HfO4Zr (Pc), W_Hf–Al_Zr, polar orthorhombic phase, Hf and Zr in alternate (001) planes, charge 0, spin 1/2, about C1 symmetry, nucleus: O with 1 W at 1.91 Å, 1 Hf at 2.23 Å and 1 Zr at 2.23 Å, 1.91 Å from the atom with the most spin by PBEsol on HSE06 geometries -> a_iso(¹⁷O) 2.11 MHz, axial component of the ¹⁷O hyperfine tensor, (A∥ − A_iso)/2 -5.34 MHz, eQV_zz/h at the ¹⁷O nucleus 2.79 MHz, Voronoi spin population of the atom 0.037 electrons
amorphous Ta2O5 with 4.7 OH per nm², surface O atom (bonded to 2 Ta; accepting an H bond from N; 1.9 Å below the adsorbate-free surface's top heavy atom) beside reacted Hf(NMe2)4 (turned into C8H26HfN4 (with H2 from the slab, on O)), coverage 0.79 per nm² by r²SCAN ΔSCF on r²SCAN+rVV10 geometries (remark: its lab check passed, but had no case like this; one small patch, and a learned potential made the glass; the surface is metastable, as it has a lower form; other products may be lower) -> binding energy E_b of the oxygen 1s level with respect to the vacuum level of the surface without adsorbates (calibrated to one measured line) 535.02 eV, O 1s BE shift from the substrate signal -0.21 eV, O 1s CLS in the initial-state approximation, relative to the substrate peak -0.21 eV, screening component of the substrate-referenced oxygen 1s binding-energy shift 0.00 eV
Si(001)-(2×1):H surface (termination intact outside the sites involved), band of the C-Si stretch of SiH2 bonded to C and Cl (mixed with the Si-C stretch of C bonded to four Si; one mode per cell) at the reacting site after the step SiH2Cl2(g) → SiH2Cl* + Cl* (at the two atoms of one dimer (bare Si and bare C)), 2.4 nm² cell by DFT (PBEsol) (remark: not checked against measurements; the product may have lower forms) -> IR band intensity per simulation cell (electric field along the surface normal) 58 km/mol
(001)-oriented polar orthorhombic ZrO2 (space group Pca2_1) between short-circuited (110)-oriented molybdenum electrodes, 8 cation planes thick, bcc Mo strained to fit the film, abrupt single-domain model, polarization counted from cubic fluorite, with 1/2 O removed and 1/2 N added for each outermost cation at its top interface, polarized toward the top interface by LDA on r²SCAN+rVV10 geometries (remark: not checked against measurements; includes any change in the interface's reconstruction) -> energy change from the stoichiometric interface (relative to O2 and N2 at 0 K, uncorrected) 1.86 eV per O replaced